Compound & System & Functional & Remark & Quadrupole coupling C_Q of ¹¹⁵In [MHz] \\
\hline
amorphous multicomponent oxide with In, Ga and Zn cations in a mole ratio of 2:1:3 & In atom (bonded to 5 O; 2.67 Å from the defect) at an O vacancy holding two H (charge +2; as one H on metal and a hydroxyl; the missing O was bonded to 1 In and 2 Zn; nearest metals Zn at 1.9 Å, In at 2.2 Å, Zn at 2.4 Å, In at 3.1 Å and Zn at 3.6 Å) & LAK on r2SCAN geometries & such values missed their lab check, which had only other elements; a learned potential made the glass & 194 \\